Compound  Symmetry  Theory  Formation energy [eV/atom]
Ag₂TiSnO₆  Pn-3  r²SCAN+rVV10  -1.63
MgSiTeO₅  P-1  r²SCAN+rVV10  -2.37
Y₅C  C2/m  r2SCAN  -0.16
MoCoP₄  P2₁2₁2  r²SCAN+rVV10  -0.35